DFT results

α-GeSe (Pnma), interstitial Ti | DD-RSH-CAM (remark: this charge state isn't settled) | Ti–Se nearest-neighbour bond length for charge +3: 2.53 angstrom | Ti–Se nearest-neighbour bond length for charge +2: 2.48 angstrom | Ti–Se nearest-neighbour bond length for charge 0: 2.61 angstrom
wurtzite CdSe, titanium-on-cadmium substitution | HSE06 hybrid DFT | Ti–Se nearest-neighbour bond length for charge +2: 2.41 angstrom | off-center distance of the Ti dopant, charge state +2: 0.01 angstrom | Ti–Se nearest-neighbour bond length for charge +1: 2.51 angstrom | off-center distance of the Ti dopant, charge state +1: 0.01 angstrom | Ti–Se nearest-neighbour bond length for charge 0: 2.60 angstrom | off-center distance of the Ti dopant, charge state 0: 0.02 angstrom